Calculated properties

AuSn3Nb8C4 (Imm2), at 6 GPa / SG4 / density of states within about 0.4 eV of the Fermi energy 0.494 states/eV per atom